DFT results

A neutral V_Mo center in orthorhombic WMoSi4 in Cmmm (36-atom cell) was studied in r2SCAN, where its mean outward shift of the defect site's first shell of neighbours equals -0.039 Å and its largest shift of a host atom equals 0.070 Å.

A neutral V_N center in orthorhombic TaWCN in Pmm2 (32-atom cell) was studied in PBEsol, where its mean outward shift of the defect site's first shell of neighbours equals 0.009 Å and its largest shift of a host atom equals 0.021 Å.

A neutral Ge-on-Sn antisite in SnGe3 in P-4m2 (32-atom cell) was studied in PBE, where its mean outward shift of the defect site's first shell of neighbours equals -0.128 Å and its largest shift of a host atom equals 0.128 Å.

A neutral Al vacancy in RuAl2 in Fddd (24-atom cell) was studied in PBEsol, where its mean outward shift of the defect site's first shell of neighbours equals -0.080 Å and its largest shift of a host atom equals 0.276 Å.

A neutral C_N center in tetragonal Hf5CN4 in I4/m (30-atom cell) was studied in PBEsol, where its mean outward shift of the defect site's first shell of neighbours equals -0.017 Å and its largest shift of a host atom equals 0.024 Å.

Within r2SCAN, a neutral C vacancy (next to 3 Ta and 3 Zr) in ZrTa2C3 in P-3m1 (24-atom cell) is found to have a mean outward shift of the defect site's first shell of neighbours of 0.059 Å and a largest shift of a host atom of 0.079 Å.

A neutral V_Li center in rhombohedral Li2RhPtGa4 in R-3m (32-atom cell) was studied in PBE, where its mean outward shift of the defect site's first shell of neighbours equals -0.117 Å and its largest shift of a host atom equals 0.164 Å.

Within PBE, a neutral V_Ba center (site 2 of 2) in orthorhombic Ba3HfTi2O9 in Pmm2 (30-atom cell) is found to have a mean outward shift of the defect site's first shell of neighbours of 0.030 Å and a largest shift of a host atom of 0.109 Å.

Within PBE, a neutral Si vacancy in HfSiC2 in R3m (28-atom cell) is found to have a mean outward shift of the defect site's first shell of neighbours of 0.447 Å and a largest shift of a host atom of 0.544 Å.

A neutral Zr-on-Hf antisite in HfZrMo4 in F-43m (24-atom cell) was studied in PBE, where its mean outward shift of the defect site's first shell of neighbours equals 0.004 Å and its largest shift of a host atom equals 0.005 Å.

Within PBEsol, a neutral V_O center (next to 1 Ga and 2 Sc) in monoclinic ScGa3O6 in Cm (30-atom cell) is found to have a mean outward shift of the defect site's first shell of neighbours of -0.215 Å and a largest shift of a host atom of 1.197 Å.

Within r2SCAN, a neutral O vacancy (site 4 of 4) in Ba3HfSn2O9 in P4/mmm (30-atom cell) is found to have a mean outward shift of the defect site's first shell of neighbours of -0.075 Å and a largest shift of a host atom of 0.075 Å.